Calculated properties

[r2SCAN] MgZnO2 (Pmc21) with Nb on 12.5% of the Zn sites (2.6×10²¹ cm⁻³), ordered alloy, periodic array of neutral dopants, at the undoped r2SCAN lattice, site symmetry m (remark: not checked against measurements; the host is distorted throughout the cell; another form is close in energy, and other methods may prefer it): mean nearest-neighbor distance of Nb = 2.012 Å, shortest nearest-neighbor distance of Nb = 1.866 Å, longest nearest-neighbor distance of Nb = 2.115 Å, displacement of Nb from the lattice site = 0.24 Å, magnetic moment per dopant = 1 μB, mean nearest-neighbor distance of the replaced atom in the undoped host = 1.982 Å